Calculations on CaPdOS (Pmmm, #47) (with the lattice vectors of CaCuOS) with GGA-PBE yield a DOS near E<sub>F</sub> (about ±0.2 eV) of 0.520 states/eV per atom and an average Fermi velocity of 2.997 10⁵ m/s. With GGA-PBEsol, we obtain for a 2D sheet of WReS<sub>2</sub>Te<sub>2</sub> a DOS near E<sub>F</sub> (about ±0.2 eV) of 0.488 states/eV per atom. With GGA-PBE, we obtain for Au (I4/mmm, #139) a DOS near E<sub>F</sub> (about ±0.2 eV) of 0.290 states/eV per atom, an average Fermi velocity of 13.63 10⁵ m/s, a single-crystal elastic constant C11 of 124.5 GPa, a single-crystal elastic constant C12 of 129.9 GPa, a single-crystal elastic constant C13 of 129.1 GPa and a single-crystal elastic constant C33 of 191.9 GPa. With GGA-PBEsol, we obtain for Ag<sub>5</sub>CuSn<sub>2</sub> (Pm, #6) (+3.38% shear, axes [001] and [010]) a DOS near E<sub>F</sub> (about ±0.2 eV) of 0.263 states/eV per atom, an elastic strain energy of 2.136 meV atom⁻¹ and a shear stress of 1.186 GPa. Calculations on SiSb (P-6m2, #187) with r²SCAN yield a DOS near E<sub>F</sub> (about ±0.2 eV) of 0.478 states/eV per atom and an average Fermi velocity of 13.62 10⁵ m/s. With GGA-PBE, we obtain for hexagonal FeSe a DOS near E<sub>F</sub> (about ±0.2 eV) of 1.106 states/eV per atom, an average Fermi velocity of 2.981 10⁵ m/s, a DOS spin polarization near E<sub>F</sub> of -42.99 % and a max. atomic spin moment m<sub>s</sub> of 2.287 μB. With DFT-LDA, we obtain for V4C3N (Pm-3m) a DOS near E<sub>F</sub> (about ±0.2 eV) of 0.583 states/eV per atom. Calculations on TaWSSe<sub>3</sub> (P3m1, #156) (+1.5% (0001) biaxial strain) with SCAN yield a DOS near E<sub>F</sub> (about ±0.2 eV) of 0.428 states/eV per atom.